{"compound": "ordered Sn0.25Si0.25Ge0.5", "space_group": "I-42d, tetragonal", "method": "DFT (r2SCAN)", "remark": "without LO-TO splitting", "maximum zone-center phonon frequency (no LO-TO splitting) [cm^-1]": 394}